Simulation summary

r2SCAN predicts that a regular Si-Si bond with added N near the interface of SiO2 on Si(001) (0.2 Å into the amorphous SiO2 from interface 2) (remark: one site in one model; shallow levels aren't counted; the defect moves or rebonds away from this site) has a q(EF = E_VBM), Si of 1 e and a most stable charge state for a Fermi level at the Si conduction-band edge of 0.00 e.